According to DFT (PBEsol), hexagonal wurtzite AlN (biaxially strained (-2%) (0001) film, monodomain state) (remark: not checked against measurements) has a piezoelectric coefficient e33 of 1.24 C/m2, a piezoelectric coefficient e31 of -0.75 C/m2, a piezoelectric coefficient e15 of -0.48 C/m2 and an effective thin-film piezoelectric coefficient e31,f of -1.08 C/m2. At the DFT-LDA level, wz-AlN:Zn,Zr with 8.33% Zn and 8.33% Zr as percentages of all cation sites ((0001) thin film under -2% biaxial strain, one quasirandom Al40Zn4Zr4N48 supercell, monodomain state) (remark: not checked against measurements) shows a piezoelectric coefficient e33 of 1.55 C/m2, a piezoelectric coefficient e31 of -0.84 C/m2, a piezoelectric coefficient e15 of -0.54 C/m2 and an effective thin-film piezoelectric coefficient e31,f of -1.39 C/m2.